Q: What does r²SCAN give for CuPS<sub>3</sub> (P4<sub>2</sub>/mnm) (pressure: 2 GPa)?
A: The change in volume is -6.147 %.